At the HSE06@PBE level, wurtzite ZnS(10-10) (9.8 Å film) shows a VBM depth below vacuum of 6.77 eV. When ZnS (phase not stated) is measured, the ionisation energy is 7.5 eV (photothreshold).

At the LDA level, NaCl-type HfC(001) (18.4 Å film) shows a computed electronic band gap of 0.00 eV.

According to r²SCAN, Sr2N(11-20) (R-3m) (3.8 Å film) (remark: doubtful: it includes the strain energy of another functional's geometry) has a surface energy γ of 0.49 J m-2.

According to r²SCAN, NiPtGeSi(010) (P21/m) (3.6 Å film) (remark: doubtful) has a density of electronic states g(E) within roughly 0.2 eV on either side of the Fermi level of 0.326 states/eV per atom.

According to PBE, NiLiO6I (P312) has a bulk modulus of 65 GPa.

According to LDA, ZnMg2 (C2/m) has a density of electronic states g(E) within roughly 0.2 eV on either side of the Fermi level of 0.348 states/eV per atom.

According to PBEsol, the (100) surface of alpha-PbO2 (Pbcn) (10.1 Å film) has an electron affinity χ of 7.55 eV.

According to PBEsol, ordered Al0.25In0.75P (P-43m) has a heat of formation of -0.31 eV/atom.